DFT results

| formula | symmetry | case | functional | remark | energy of substitution [eV] |
|---|---|---|---|---|---|
| MnP-type PdSi | - | zinc replacing silicon, 1 in 16 | PET-OMat-S (machine-learned potential) | - | -0.17 |
| ordered Na0.5Li0.5TaO3 | No. 146 | tin replacing tantalum (site 2 of 2), 1 in 8 | DFT (PBE) | doubtful: it includes the strain energy of another functional's geometry | 7.44 |
| ordered Sn0.75Si0.25O2 | No. 65 | nitrogen replacing oxygen (next to 1 Si and 2 Sn), 1 in 16 | DFT (LDA) | doubtful: it includes the strain energy of another functional's geometry | 4.23 |
| ordered NbAs0.75P0.25 | No. 5 | molybdenum replacing niobium (site 1 of 3), 1 in 16 | DFT (r2SCAN) | - | 1.12 |